DFT results

We ran r2SCAN+rVV10 on Cd4S3Te(110) surface in P-43m, #215 and found that its surface formation energy is 0.47 J/m².
When the (110) surface of nantokite (ClCu) is calculated with r2SCAN, the surface formation energy is 0.07 J/m².
When CoK6S4(11-20) surface in P63mc, #186 is calculated with r2SCAN, the surface formation energy is 0.33 J/m².
We ran r2SCAN+rVV10 on the (100) surface of Ca3CdO4 in Pmmn and found that its surface formation energy is 0.80 J/m².
We ran r2SCAN on AsCdPSn(011) surface in I212121, #24 and found that its surface formation energy is 0.69 J/m².
When Mo13Nb3(21-31) surface in R-3m, #166 is calculated with r2SCAN, the surface formation energy is 3.28 J/m².
When barite-type ClO4Rb(210) surface is calculated with r2SCAN+rVV10, the surface formation energy is 0.22 J/m².
We ran r2SCAN on hexagonal OZr(21-30) surface in P-62m, #189 and found that its surface formation energy is 2.05 J/m².
We ran r2SCAN on CaO4Sr3(110) surface in Pm-3m, #221 and found that its surface formation energy is 0.94 J/m².
We ran r2SCAN on Ca2O7Ru2(110) surface in Fd-3m, #227 and found that its surface formation energy is 1.32 J/m².
When Ca2CoIn8(101) surface in P4/mmm, #123 is calculated with r2SCAN, the surface formation energy is 0.78 J/m².
When OSc6(0001) surface in P-31m, #162 is calculated with r2SCAN, the surface formation energy is 1.36 J/m².
When CuS7SiSm3(10-11) surface in P63, #173 is calculated with r2SCAN+rVV10, the surface formation energy is 0.97 J/m².
We ran r2SCAN on O4PbTl2(311) surface in Fd-3m, #227 (remark: perhaps lowered by a distortion) and found that its surface formation energy is 0.55 J/m².
We ran r2SCAN on BFeNb(10-10) surface in P-62m, #189 and found that its surface formation energy is 3.38 J/m².
When Cd3Se2Te(010) surface in Fdd2, #43 is calculated with r2SCAN+rVV10, the surface formation energy is 0.41 J/m².